{"formula": "OH-terminated amorphous HfO₂ (6.7 OH nm⁻²)", "case": "reaction O-H* + Mo(NMe2)4 → O-Mo(NMe2)3* + HNMe2 (Mo(NMe2)4 = tetrakis(dimethylamido)molybdenum), 1.19 nm² surface unit cell, gas-phase pressure of 10 Pa", "xc": "transition-state theory on ωB97M-V//r²SCAN+rVV10", "remark": "r2SCAN+rVV10 missed its lab check on sticking probabilities; a spin crossing wasn't calculated; a structure isn't fully relaxed; its electronic state is in doubt; one patch of a glass that a learned potential made; the path was followed in a higher electronic state", "log10 of the site-normalised net rate (s⁻¹) at 150 °C, parallel reactions not considered": 4.2, "log10 of the site-normalised net rate (s⁻¹) at 250 °C, parallel reactions not considered": 4.1, "log10 of the site-normalised net rate (s⁻¹) at 350 °C, parallel reactions not considered": 4.0, "log10 of the site-normalised net rate (s⁻¹) at 450 °C, parallel reactions not considered": 3.2}
{"formula": "bare TiN(100) surface", "case": "reaction MoO2(acac)2 → C10H13MoO6* + H* (by C-H scission, on the surface's metal atoms; MoO2(acac)2 = bis(acetylacetonato)dioxomolybdenum) at a full inhibitor layer of aniline (bound by aniline → C6H6N* + ½ H2; 4.5 per nm²), 1.78 nm² surface unit cell, gas-phase pressure of 10 Pa", "xc": "transition-state theory on r²SCAN+rVV10", "remark": "not checked against measurements; from a constrained structure, not a true saddle; its electronic state is in doubt; the final products' energy is unknown; with estimated vibrations", "log10 of the site-normalised net rate (s⁻¹) at 150 °C, parallel reactions not considered": -39.0, "log10 of the site-normalised net rate (s⁻¹) at 250 °C, parallel reactions not considered": -32.6, "log10 of the site-normalised net rate (s⁻¹) at 350 °C, parallel reactions not considered": -28.3}
{"formula": "4H-SiC(0001), with one OH on each top Si atom", "case": "reaction Mo(PhEt)2 → Mo(PhEt)* + PhEt (Mo(PhEt)2 = bis(ethylbenzene)molybdenum), 0.98 nm² cell, gas at 10 Pa", "xc": "transition-state theory on rev-vdW-DF2//r²SCAN+rVV10", "remark": "this method missed its lab check on sticking probabilities; a lower path may exist; an electron probably moves on adsorption; crowded by its periodic images; on the hexagonally stacked one of this polytype's two terraces; the path was followed in a higher electronic state; the saddle covers only part of the step; the saddle may be that of another motion", "log10 of the site-normalised net rate (s⁻¹) at 150 °C, parallel reactions not considered": -20.6, "log10 of the site-normalised net rate (s⁻¹) at 250 °C, parallel reactions not considered": -16.9, "log10 of the site-normalised net rate (s⁻¹) at 350 °C, parallel reactions not considered": -14.3, "log10 of the site-normalised net rate (s⁻¹) at 450 °C, parallel reactions not considered": -12.4}
{"formula": "bare TiC(100) surface", "case": "reaction HfCp(NMe2)3 → Hf(C5H5)(NMe2)2* + NMe2* (HfCp(NMe2)3 = (cyclopentadienyl)tris(dimethylamido)hafnium), 1.21 nm² surface unit cell, gas-phase pressure of 10 Pa", "xc": "transition-state theory on r²SCAN+rVV10", "remark": "this method missed its lab check on sticking probabilities; a higher saddle may lie on the way; crowded by its periodic images; the product can fall back, so it assumes a further step that takes 1 s; the saddle covers only part of the step; the saddle may be that of another motion", "log10 of the site-normalised net rate (s⁻¹) at 150 °C, parallel reactions not considered": 2.5, "log10 of the site-normalised net rate (s⁻¹) at 250 °C, parallel reactions not considered": -1.8, "log10 of the site-normalised net rate (s⁻¹) at 350 °C, parallel reactions not considered": -4.7, "log10 of the site-normalised net rate (s⁻¹) at 450 °C, parallel reactions not considered": -6.7}
{"formula": "bare Ru(0001)", "case": "reaction Ru(tmm)(CO)3 → C7H5O3Ru* + H* (by C-H scission; Ru(tmm)(CO)3 = tricarbonyl(trimethylenemethane)ruthenium) at a full inhibitor layer of CF3C2H4SH (bound by CF3C2H4SH → C3H4SF3* + ½ H2; 5.7 per nm²), 1.57 nm² cell, gas at 10 Pa", "xc": "transition-state theory on optB88-vdW//r²SCAN+rVV10", "remark": "not checked against measurements; a surface atom is drawn up, over an unknown barrier; from a constrained structure, not a true saddle; the final products' energy is unknown; with estimated vibrations", "log10 of the site-normalised net rate (s⁻¹) at 150 °C, parallel reactions not considered": -83.8, "log10 of the site-normalised net rate (s⁻¹) at 250 °C, parallel reactions not considered": -68.0, "log10 of the site-normalised net rate (s⁻¹) at 350 °C, parallel reactions not considered": -57.3}
{"formula": "amorphous MoO3 with 4.1 OH per nm² (a model of molybdenum's native oxide), carrying the product of O-H* + Ru(tmm)(CO)3 → O-Ru(CO)3(tmm·H)*", "case": "reaction Ru(CO)3(tmm·H)* + H2 → RuH(CO)3(tmm·H)* + H* (with that H on an atom that held the fragment), 1.46 nm² surface unit cell, gas-phase pressure of 10 Pa", "xc": "transition-state theory on r²SCAN+rVV10", "remark": "not checked against measurements; a lower path may exist; one patch of a glass that a learned potential made; the path was followed in a higher electronic state; the product can fall back, so it assumes a further step that takes 1 s; with estimated vibrations", "log10 of the site-normalised net rate (s⁻¹) at 150 °C, parallel reactions not considered": -18.2, "log10 of the site-normalised net rate (s⁻¹) at 250 °C, parallel reactions not considered": -16.8, "log10 of the site-normalised net rate (s⁻¹) at 350 °C, parallel reactions not considered": -15.9, "log10 of the site-normalised net rate (s⁻¹) at 450 °C, parallel reactions not considered": -15.3}
{"formula": "W(110) (clean surface)", "case": "reaction SiH2(NEt2)2 → SiH2(NEt2)* + NEt2* (SiH2(NEt2)2 = bis(diethylamino)silane) at a full inhibitor layer of butanethiol (bound by BuSH → C4H9S* + ½ H2; 6.1 per nm²), less one molecule per cell,, 1.48 nm² surface unit cell, gas-phase pressure of 10 Pa", "xc": "transition-state theory on r²SCAN+rVV10", "remark": "not checked against measurements; from a constrained structure, not a true saddle; the final products' energy is unknown; the inhibitors move aside, over an unknown barrier; the reference layer relaxed to a lower form; the top may be a constrained point on the way into the layer; with estimated vibrations", "log10 of the site-normalised net rate (s⁻¹) at 150 °C, parallel reactions not considered": -36.6, "log10 of the site-normalised net rate (s⁻¹) at 250 °C, parallel reactions not considered": -30.3, "log10 of the site-normalised net rate (s⁻¹) at 350 °C, parallel reactions not considered": -25.9}
{"formula": "NH₂-covered SiO₂(101) in the α-cristobalite phase with an areal density of 4.9 NH₂/nm²", "case": "reaction Mo(CO)6 → MoC6O6(NH2)* (in which the surface's Si-N bond parts, with what it took from the surface in brackets), 1.63 nm² surface unit cell, gas-phase pressure of 10 Pa", "xc": "transition-state theory on optB88-vdW//r²SCAN+rVV10", "remark": "r2SCAN+rVV10 missed its lab check on sticking probabilities; the product can fall back, so it assumes a further step that takes 1 s; the slab has a lower form; the surface is metastable, as it has a lower form; with estimated vibrations", "log10 of the site-normalised net rate (s⁻¹) at 150 °C, parallel reactions not considered": -11.9, "log10 of the site-normalised net rate (s⁻¹) at 250 °C, parallel reactions not considered": -9.7, "log10 of the site-normalised net rate (s⁻¹) at 350 °C, parallel reactions not considered": -9.5, "log10 of the site-normalised net rate (s⁻¹) at 450 °C, parallel reactions not considered": -10.0}